Computed values

## cubic perovskite NdAlO3 in Pm-3m
DFT-r2SCAN results
conduction-band effective mass: 0.42 mₑ

## IrZnGe in P4/nmm, No. 129
DFT-r2SCAN results
interband contribution to ε_2 at 0.5 eV: 2.5
interband contribution to ε_2 at 0.75 eV: 2.7
interband contribution to ε_2 at 1 eV: 3.3
interband contribution to ε_2 at 1.25 eV: 5.7
interband contribution to ε_2 at 1.5 eV: 11
interband contribution to ε_2 at 2 eV: 13

## BaP₂TeS₈ in R3̄, No. 148
DFT-r2SCAN results
conduction-band effective mass: 1.10 mₑ

## La₃YSb₄ in Cmmm, No. 65
r²SCAN+rVV10 results
d_NN(Y–Sb): 3.17 angstrom
d_NN(La–Sb): 3.22 angstrom

## C₇H₈N₂O₃S in P1̄, No. 2
r²SCAN+rVV10 results
elastic constant C44: 14.4 GPa
elastic constant C55: 7.7 GPa
elastic constant C66: 14.8 GPa
elastic constant C14: 2.7 GPa
elastic constant C15: -0.1 GPa
elastic constant C16: -4.7 GPa

## Pt₁₅CuZn₄ in P4/mmm, No. 123
DFT-r2SCAN results
intensity reflection coefficient at 450 nm: 61 %
intensity reflection coefficient at 550 nm: 66 %
intensity reflection coefficient at 633 nm: 67 %
intensity reflection coefficient at 650 nm: 68 %

## Sr₃Zr₂O₇ in I4/mmm, No. 139
GW (G0W0@r²SCAN) results
calculated minimum vertical gap between the valence and conduction bands: 5.74 eV
VBM quasiparticle weight Z: 0.76
QP weight at the CBM: 0.83
calculated fundamental gap including spin–orbit effects: 5.43 eV
calculated E_g^dir (with SOC): 5.73 eV

## NbV₃W in C2/m, No. 12
DFT-r2SCAN results
remark: metallic, and in good metals electrons carry most of the heat
Pugh's ratio B/G: 4.43
longitudinal elastic wave velocity (v_l): 4.77 km s⁻¹
transverse speed of sound: 1.99 km s⁻¹
average sound speed v_avg: 2.25 km s⁻¹
Debye temperature θ_D: 272 K
minimum lattice thermal conductivity: 0.81 W/m-K

## Sc₆Ir₅Al in Immm, No. 71
DFT-r2SCAN results
mean atomic volume: 16.9 Å³ per atom

## Sr₆AgIn₅ in Cmmm, No. 65
DFT-r2SCAN results
bare plasma frequency ω_pl: 4.06 eV
root mean square (RMS) electron velocity on the Fermi surface: 6.08 ×10⁵ m/s
product of resistivity and mean free path: 20.0 ×10⁻¹⁶ Ω m²
ω_p,min: 3.89 eV
max. plasma freq.: 4.16 eV
product of resistivity and electron mean free path along the most favourable axis: 19.5 ×10⁻¹⁶ Ω m²

## InCrI₆ in C2, No. 5
r²SCAN+U+rVV10 results
Cr NQCC (absolute value): 1.13 MHz
highest zero-field quadrupole resonance frequency of the Cr nuclei: 0.573 MHz

## NaZnVF₆ in P3̄1c, No. 163
r²SCAN+U shifted to the HSE06 gap results
ordinary refractive index at 589 nm: 1.49
real part of the refractive index for E ∥ c at 589 nm: 1.44